Simulation summary

## α-Al2O3 [R-3c], Ga on Al's site next to N on O's site, charge 0, spin 1/2, about C1 symmetry, nucleus: Al with 5 O at 1.84 to 2.02 Å and 1 N at 2.03 Å, 2.03 Å from the atom with the most spin
HSE06 results
remark: the isotropic part lacks core polarization
²⁷Al principal hyperfine constant A_ii (smallest in magnitude): -0.76 MHz
aluminum-27 A-tensor principal value ranked second by magnitude: -0.83 MHz
largest-magnitude principal value of the ²⁷Al hyperfine tensor: 10.0 MHz

## wurtzite AlN [No. 186], Fe(Al) center, charge -1, spin 2, about Cs symmetry, nucleus: Al with 4 N at 1.84 to 1.91 Å, 3.13 Å from the atom with the most spin, mean of 2 alike
HSE06 results
remark: the isotropic part lacks core polarization
²⁷Al principal hyperfine constant A_ii (smallest in magnitude): 0.80 MHz
aluminum-27 A-tensor principal value ranked second by magnitude: 1.09 MHz
largest-magnitude principal value of the ²⁷Al hyperfine tensor: 2.73 MHz

## monoclinic O₂Zr, Sc(Zr)-Al(Zr) pair, charge -1, spin 1/2, about C1 symmetry, nucleus: Al with 6 O at 1.86 to 2.05 Å, part of the defect, 2.05 Å from the atom with the most spin
HSE06 results
remark: this charge is never the stable one; the isotropic part lacks core polarization
²⁷Al principal hyperfine constant A_ii (smallest in magnitude): -16.8 MHz
aluminum-27 A-tensor principal value ranked second by magnitude: -19.6 MHz
largest-magnitude principal value of the ²⁷Al hyperfine tensor: -19.6 MHz

## quartz (O₂Si) [No. 154], Kᵢ-Al(Si) pair, charge +1, spin 1/2, about C1 symmetry, nucleus: Al with 4 O at 1.68 to 1.79 Å, part of the defect, 1.79 Å from the atom with the most spin
HSE06 results
remark: HSE06, which gave the structure, may spread the hole too far; the isotropic part lacks core polarization
²⁷Al principal hyperfine constant A_ii (smallest in magnitude): -27.7 MHz
aluminum-27 A-tensor principal value ranked second by magnitude: -28.5 MHz
largest-magnitude principal value of the ²⁷Al hyperfine tensor: -29.6 MHz

## Si2N2O [Cmc21], Al on Si's site next to Al on Si's site, charge -1, spin 1/2, about C1 symmetry, nucleus: Al with 1 O at 1.70 Å and 3 N at 1.81 to 1.87 Å, part of the defect, 1.87 Å from the atom with the most spin
HSE06 results
remark: the isotropic part lacks core polarization
²⁷Al principal hyperfine constant A_ii (smallest in magnitude): -21.6 MHz
aluminum-27 A-tensor principal value ranked second by magnitude: -22.9 MHz
largest-magnitude principal value of the ²⁷Al hyperfine tensor: -23.4 MHz